Computed values

amorphous Hf0.8Mg0.2O1.1N0.47 on Si; dielectric-dependent PBE0 (remark: a learned potential made the glass; this method failed its lab check); calculated insulator gap 4.487 eV
amorphous Ga<sub>0.6</sub>Y<sub>0.4</sub>O<sub>1.5</sub>/GaN interface; dielectric-dependent PBE0 (remark: a learned potential made the glass); calculated insulator gap 5.310 eV
amorphous Hf<sub>0.5</sub>Sc<sub>0.5</sub>O<sub>1.07</sub>N<sub>0.46</sub>/GaN interface; dielectric-dependent PBE0 (remark: a learned potential made the glass); calculated insulator gap 4.153 eV
amorphous AlYO<sub>3</sub>/GaN interface; dielectric-dependent PBE0 (remark: a learned potential made the glass); calculated insulator gap 6.418 eV
amorphous Nb0.8Si0.2O2.4 on 4H-SiC; dielectric-dependent PBE0 (remark: a learned potential made the glass); calculated insulator gap 5.695 eV
amorphous Al0.6In0.4O1.29N0.14 on 4H-SiC; dielectric-dependent PBE0 (remark: a learned potential made the glass); calculated insulator gap 3.905 eV
amorphous Ti0.9Y0.1O1.95 on SiGe3; dielectric-dependent PBE0 (remark: a learned potential made the glass; this method failed its lab check); calculated insulator gap 4.659 eV
amorphous Y0.7Ge0.3O1.65 on GaN; dielectric-dependent PBE0 (remark: a learned potential made the glass); calculated insulator gap 5.888 eV
amorphous In<sub>0.7</sub>Ca<sub>0.3</sub>O<sub>1.35</sub>/4H-SiC interface; dielectric-dependent PBE0 (remark: a learned potential made the glass); calculated insulator gap 3.157 eV
amorphous Al<sub>0.5</sub>Y<sub>0.5</sub>O<sub>1.29</sub>N<sub>0.14</sub>/GaN interface; dielectric-dependent PBE0 (remark: a learned potential made the glass); calculated insulator gap 5.481 eV
amorphous Pr<sub>0.7</sub>Ga<sub>0.3</sub>O<sub>1.5</sub>/GaN interface; dielectric-dependent PBE0 (remark: a learned potential made the glass; 4f levels left out); calculated insulator gap 5.153 eV
amorphous Ta<sub>0.9</sub>Sc<sub>0.1</sub>O<sub>2.4</sub>/Ga<sub>2</sub>AsP interface; dielectric-dependent PBE0 (remark: a learned potential made the glass; this method failed its lab check); calculated insulator gap 5.574 eV
amorphous Ga<sub>0.6</sub>Al<sub>0.4</sub>O<sub>1.09</sub>N<sub>0.27</sub>/Si interface; dielectric-dependent PBE0 (remark: a learned potential made the glass; this method failed its lab check); calculated insulator gap 4.352 eV
amorphous Si<sub>0.9</sub>Nb<sub>0.1</sub>O<sub>2.05</sub>/Si interface; dielectric-dependent PBE0 (remark: a learned potential made the glass; this method failed its lab check); calculated insulator gap 8.609 eV
amorphous La<sub>0.6</sub>Mg<sub>0.4</sub>O<sub>0.79</sub>N<sub>0.34</sub>/GaN interface; dielectric-dependent PBE0 (remark: a learned potential made the glass); calculated insulator gap 2.989 eV
amorphous Nb<sub>0.6</sub>Ge<sub>0.4</sub>O<sub>2.3</sub>/Si interface; dielectric-dependent PBE0 (remark: a learned potential made the glass; this method failed its lab check); calculated insulator gap 6.184 eV